According to BEEF-vdW, Ba1 O8 Ta3 [P2₁/m] (remark: doubtful: it includes the strain energy of another functional's geometry) has a heat of formation of -2.80 eV atom⁻¹.
According to r2SCAN+rVV10, Na1 O6 Rb1 Ta2 [Amm2] (on the lattice of KNaTa2O6) has an effective mass of electrons of 0.42 m_0.